Relaxed structures from a DFT study of the aqueous cleavage of the Si-H bond of SiH2(SiH3)-H (a cluster model of silicon) by OH⁻ with N(CH3)4⁺; 3 further explicit waters, its parts already together

They can include metastable forms and fragments. Learned potentials proposed many of the starting structures.

The reactants' complex (4 C, 25 H, 1 N, 4 O and 2 Si atoms, singlet), relaxed in B3LYP-D4 in a continuum of water:
36
pbc="F F F"
Si 1.127 -3.807 -0.168
Si 0.27 -2.811 -2.114
H 0.925 -3.387 -3.318
O 1.91 2.376 -1.515
C -1.996 -0.641 0.369
N -1.27 0.317 1.264
C -1.777 1.707 1.023
C 0.199 0.263 0.967
C -1.506 -0.06 2.695
O 1.425 3.802 0.611
O -0.365 1.643 -2.571
O 3.205 0.222 -0.81
H 0.404 -3.314 1.032
H 0.98 -5.285 -0.235
H 2.57 -3.481 -0.017
H -1.195 -3.037 -2.216
H 0.523 -1.347 -2.093
H 2.416 2.882 -2.166
H -1.622 -1.652 0.564
H -3.068 -0.581 0.592
H -1.807 -0.356 -0.673
H -2.853 1.725 1.229
H -1.247 2.392 1.696
H -1.581 1.971 -0.023
H 0.351 0.53 -0.083
H 0.713 0.978 1.619
H 0.555 -0.755 1.158
H -2.584 -0.013 2.894
H -0.967 0.648 3.335
H -1.132 -1.079 2.852
H 0.48 3.684 0.782
H 1.608 3.254 -0.229
H 0.527 1.923 -2.167
H -0.469 0.716 -2.314
H 2.704 1.06 -1.1
H 2.55 -0.488 -0.872

The products' complex (4 C, 25 H, 1 N, 4 O and 2 Si atoms, singlet), relaxed in B3LYP-D4 in a continuum of water:
36
pbc="F F F"
Si -2.874 2.042 -1.359
Si -2.844 -0.057 -0.275
H -1.081 -0.17 -3.453
O -1.917 -0.049 1.038
C 1.144 0.78 -0.912
N 1.822 -0.507 -0.549
C 0.89 -1.651 -0.814
C 2.186 -0.486 0.906
C 3.063 -0.671 -1.373
O 0.215 0.162 4.023
O -0.762 2.004 2.119
O -0.918 -1.934 2.509
H -3.434 3.107 -0.476
H -1.513 2.495 -1.765
H -3.712 2.02 -2.594
H -4.28 -0.4 0.006
H -2.413 -1.064 -1.3
H -0.935 0.033 -4.173
H 0.244 0.879 -0.297
H 1.837 1.606 -0.714
H 0.879 0.745 -1.974
H 0.64 -1.655 -1.881
H 1.394 -2.583 -0.534
H -0.014 -1.505 -0.212
H 2.869 0.354 1.08
H 2.674 -1.435 1.156
H 1.27 -0.361 1.493
H 3.732 0.172 -1.168
H 2.777 -0.684 -2.432
H 3.543 -1.617 -1.095
H -0.124 -0.641 3.568
H -0.079 0.89 3.431
H -1.455 2.572 2.487
H -1.256 1.24 1.668
H -0.24 -2.382 1.982
H -1.326 -1.247 1.883

An intermediate (4 C, 25 H, 1 N, 4 O and 2 Si atoms, singlet), relaxed in B3LYP-D4 in a continuum of water:
36
pbc="F F F"
Si -2.639 -0.325 2.09
Si -1.845 1.621 1.03
H -2.984 1.384 -0.047
O -0.409 1.907 2.254
C 1.058 -0.067 -2.279
N 0.321 -1.311 -1.88
C -1.15 -1.112 -2.093
C 0.582 -1.599 -0.432
C 0.795 -2.464 -2.713
O 1.564 3.348 1.165
O 1.2 -0.199 2.655
O 3.053 0.972 0.893
H -2.498 -1.499 1.177
H -2.027 -0.738 3.39
H -4.106 -0.196 2.348
H -0.779 1.531 -0.015
H -2.436 2.941 1.432
H -0.711 2.245 3.111
H 0.857 0.131 -3.338
H 0.699 0.761 -1.657
H 2.13 -0.231 -2.115
H -1.321 -0.904 -3.156
H -1.671 -2.028 -1.792
H -1.48 -0.266 -1.48
H 0.027 -2.501 -0.15
H 0.243 -0.742 0.157
H 1.659 -1.752 -0.295
H 0.247 -3.363 -2.406
H 1.87 -2.595 -2.546
H 0.596 -2.237 -3.767
H 0.793 2.86 1.578
H 1.211 3.722 0.344
H 0.573 0.575 2.553
H 1.473 -0.181 3.583
H 2.616 1.853 0.888
H 2.489 0.459 1.513
